Computed values

Compound; System; Method; Remark; Result
the gas-phase dissociation TeBr2 → TeBr + Br; -; CCSD(T)//ωB97X-D3(BJ); not checked against measurements; bond dissociation energy at 0 K 1.99 eV
low-density non-crystalline InGaZnO4 (mass density 5.24 g/cm³); O atom (bonded to 2 In and 2 Zn at 1.97 to 2.26 Å), pristine, quenched model 7; r²SCAN with semicore states; "such values missed their lab check; a learned potential made the glass"; quadrupole coupling C_Q of ¹⁷O -1.77 MHz